According to DFT-r2SCAN, a Ga atom (neighbours O at 1.86, 1.94, 2.02 and 2.07 Å; H at 1.61 Å; nearest metal Ga at 2.76 Å; 1.61 Å from the defect) at interstitial H (charge -1; as H on metal; nearest metals Ga at 1.6 Å, Zn at 1.7 Å, Ga at 3.1 Å, Ga at 3.1 Å and Ga at 3.1 Å) in reduced-density amorphous InGaZnO4 (ρ = 5.53 g cm⁻³) (remark: not checked against measurements; a learned potential made the glass; usually not the lowest form at this charge; without the cell's charged background, about 0.2 eV higher per unit of positive charge; with the core hole its sign may differ) has an initial-state Ga 1s core-level binding energy shift relative to the Ga average in the defect-free film of 0.11 eV and an initial-state Ga 1s core-level shift (CLS) from the same atom's binding energy in the pristine structure of 0.24 eV.